A sheet of TaMoAs2I2 (space group Cm, #8) (2L) was studied in DFT (LDA), where its near-Fermi-level density of states (DOS, window half-width ≈ 0.2 eV) equals 0.419 states/eV per atom.
A neutral Sc vacancy (VSc) in ScCd3 (space group P63/mmc, #194) (24-atom cell, Cd-rich growth conditions) was studied in PET-OMAD-S (machine-learned potential), where its formation energy equals 0.57 eV.
Mg2CdHg2S2Te3(010) surface (space group Cm, #8) (d_slab = 4.4 Å) was studied in DFT-r2SCAN, where its E_vac − E_VBM equals 5.90 eV.
A neutral O vacancy (site 2 of 2) in IrO2 (space group Cmmm) (under +1% of biaxial strain in the (110) plane, 24-atom cell) was studied in DFT-PBEsol, where its near-Fermi-level density of states (DOS, window half-width ≈ 0.4 eV) equals 0.487 states/eV per atom.
Within optB86b-vdW, InGaNAs(11-20) surface (space group P3m1, #156) (d_slab = 3.7 Å) is found to have an E_vac − E_VBM of 5.44 eV.
Co2Ni (space group P-3m1, #164) was studied in MEAM (force field) (remark: without LO-TO splitting), where its highest Γ-point phonon frequency equals 268 cm⁻¹.
rock-salt ThS(110) surface (d_slab = 6.0 Å) was studied in DFT-PBEsol, where its workfunction equals 3.13 eV. When ThS (Fm-3m) is measured, the work function is 3.4 eV (Richardson value, A = 100 A/cm2K2, thermionic emission).
Within PET-OMat-S (machine-learned potential), YScAl2N4 (space group Pmmm, #47) (remark: doubtful: the cell and its end members may not have kept one structure) is found to have an E_mix (ref. YSc3N4 and YAl3N4, both Pmmm) of 142.1 meV per atom.
Within DFT (LDA), Ge substituting for Al (11-fold site) in Cu2Al3 (space group P-3m1) (under +1.6% of biaxial strain in the (0001) plane, 1 in 27) (remark: doubtful: it includes the strain energy of another functional's geometry) is found to have a ΔE_sub of 0.83 eV.
Within PBE+D3(BJ), Te substituting for Cl (TeCl) in hydrophilite (CaCl2) (1/16 substitution) is found to have a calculated maximum bandgap in the neighbourhood of the Fermi energy of 3.039 eV and a calculated ε(lowest unoccupied) − ε(highest occupied) of 0.641 eV. As measured, undoped CaCl2 (Pnnm) has a band gap of 10.5 eV (single crystal, XPS and quantum yield).
Nb2WMo3(010) surface (space group Cmm2, #35) (d_slab = 9.0 Å) was studied in DFT-PBEsol, where its workfunction equals 4.63 eV.
Within rSCAN, BiSbSe3(010) surface (space group Cc, #9) (d_slab = 11.2 Å) is found to have a calculated minimum vertical band gap of 1.169 eV.
Within DFT-PBEsol, a neutral Sb vacancy (VSb) in cubic AlSb (54-atom cell, Sb-rich growth conditions) (remark: doubtful) is found to have a formation energy of 3.38 eV.
Ag3CuSn2(010) surface (space group Immm, #71) (d_slab = 8.4 Å) was studied in DFT-PBE (remark: doubtful), where its near-Fermi-level density of states (DOS, window half-width ≈ 0.2 eV) equals 0.381 states/eV per atom.
A sheet of InBr3 was studied in DFT-PBE, where its electron affinity (EA) equals 4.50 eV.
A neutral Co vacancy in Co2FeSi (space group Fm-3m) (32-atom cell) was studied in revPBE, where its net spin magnetisation per cell equals 39.21 μ_B and its maximum spin magnetic moment on a single atom equals 2.640 μ_B.